{"compound": "Ti3ON", "space_group": "R-3", "system": "compare: mixture", "method": "GGA-PBEsol", "Eg (PBEsol) [eV]": 0.00}
{"compound": "tetragonal CaY3O2N2", "space_group": "#123", "system": "compare: mixture", "method": "GGA-PBEsol", "Eg (PBEsol) [eV]": 0.00}